First-principles data

We ran r2SCAN on Au diffusing interstitially in 4H-carborundum (q=-1) and found that its (0 0 1) in-plane migration barrier is 1.56 eV and its three-dimensional diffusion barrier (upper limit) is 2.39 eV.
We ran HSE06 on S diffusing interstitially in monoclinic hafnium(IV) oxide (q=+2) (remark: this method missed its lab check) and found that its activation energy for migration in the (1 0 0) plane is 2.50 eV.
We ran r2SCAN on Na diffusing interstitially in fluorite-type calcium difluoride (q=+1) (remark: this method missed its lab check) and found that its ΔEm for three-dimensional migration is 2.54 eV.
We ran HSE06 on Al diffusing interstitially in β-gallium sesquioxide (q=+3) (remark: this method missed its lab check) and found that its E_mig for diffusion along [0 0 1] is 0.82 eV.
When Mg diffusing interstitially in zircon-type hafnium(IV) silicate (q=+2) is calculated with HSE06, the migration barrier height along [0 0 1] is 0.33 eV.
We ran r2SCAN on As diffusing interstitially in rutile germanium(IV) oxide (q=+5) and found that its migration barrier height along [1 0 0] is 1.40 eV, its upper bound to the energy barrier for 2D migration in the (0 0 1) plane is 2.07 eV and its three-dimensional diffusion barrier (upper limit) is 2.08 eV.
When Ta diffusing interstitially in diamond-cubic elemental silicon (q=+1, unpaired electrons: 2) is calculated with RPA+ on r2SCAN's orbitals (remark: r2SCAN's gap at that k-point is only 0.45 eV in one structure, and the RPA is unsure at small gaps), the ΔEm for three-dimensional migration is 2.40 eV.